{"formula": "gas-phase ion-pair formation e⁻ + CNMe → CN⁻ + CH3⁺ + e⁻", "case": "parent molecule: methyl isocyanide", "xc": "r²SCAN-D4//ωB97X-D3(BJ)", "remark": "not checked against measurements", "Eth (thermochemical, 0 K) [eV]": 10.38}
{"formula": "gas-phase dissociative ionization e⁻ + AlMe2(NH3) → AlMe2⁺ + NH3 + 2 e⁻", "xc": "PBE0-D3(BJ)//ωB97X-D3(BJ)", "remark": "not checked against measurements", "Eth (thermochemical, 0 K) [eV]": 7.06}
{"formula": "dissociative electron attachment to gas-phase BH(CO) producing BH⁻ and CO", "xc": "CCSD(T)//ωB97X-D3(BJ)", "remark": "not checked against measurements", "Eth (thermochemical, 0 K) [eV]": 1.49}
{"formula": "dissociative attachment process e + ZnCl2(CO) → Cl⁻ + ZnCl(CO) in the gas phase", "xc": "ωB97M-V//ωB97X-D3(BJ)", "remark": "not checked against measurements; a ligand is only loosely held, with no true bond", "Eth (thermochemical, 0 K) [eV]": 0.90}
{"formula": "gas-phase dissociative ionization e⁻ + MoO(Me-amd) → Mo(Me-amd) + O⁺ + 2 e⁻", "case": "Me-amd: N,N'-dimethylacetamidinato", "xc": "ωB97M-V//ωB97X-D3(BJ)", "remark": "not checked against measurements", "Eth (thermochemical, 0 K) [eV]": 20.86}
{"formula": "gas-phase dissociative electron attachment e⁻ + Ni(MeCp)F → NiF + MeCp⁻", "xc": "r²SCAN-D4//ωB97X-D3(BJ)", "remark": "not checked against measurements; an electronic state is unsure", "Eth (thermochemical, 0 K) [eV]": 2.33}
{"formula": "gas-phase ion-pair formation e⁻ + W(NtBu)2(NMe2) → W(NtBu)2⁺ + NMe2⁻ + e⁻", "xc": "PBE0-D3(BJ)//ωB97X-D3(BJ)", "remark": "not checked against measurements", "Eth (thermochemical, 0 K) [eV]": 9.96}
{"formula": "gas-phase dissociative ionization e⁻ + MoCl(NCMe) → Mo(NCMe) + Cl⁺ + 2 e⁻", "case": "NCMe: acetonitrile", "xc": "CCSD(T)//ωB97X-D3(BJ)", "remark": "not checked against measurements; a ground state's spin is unsure", "Eth (thermochemical, 0 K) [eV]": 17.43}